Simulation summary

Compound & Case & Method & Remark & Quadrupole coupling C_Q of ¹⁷O [MHz] \\
\hline
a-InGaZnO₄ at a low density of 5.53 g/cm³ & O atom (bonded to 1 In, 1 Ga and 2 Zn at 1.90 to 2.12 Å), quenched structure 7, no defects & r²SCAN with semicore states & such values missed their lab check; a learned potential made the glass & -1.65 \\